DFT results

Task: estimate the GFN1-xTB (tight binding) result for ordered Ge₀.₆₂₅Si₀.₃₇₅ (P3m1, trigonal).
Answer: volume 23.3 Å³/atom

Task: estimate the DFT-PBE result for Nb3AsP2 (Imm2) (+1% uniaxial strain along [100]).
Answer: lattice constant a 3.419 Å, lattice constant b 3.374 Å, lattice constant c 34.53 Å, density 6.928 g/cm³, mean distance to the nearest neighbour 2.562 Å and shortest distance from Nb to its first shell of neighbours 2.532 Å

Task: estimate the DFT-r2SCAN result for As1 Ga1 In2 Sb2 (Imm2, orthorhombic) (+3.6% biaxial strain in the (010) plane).
Answer: energy relative to the unstrained cell 23.58 meV/atom and mean in-plane stress, positive in tension 3.300 GPa

Q: What does DFT-PBE give for Ba1 Ge2 La1 Zn2 (P6̄m2, hexagonal) (on the lattice of BaSrZn2Ge2)?
A: The density of states within about 0.2 eV of the Fermi level is 0.446 states/eV per atom.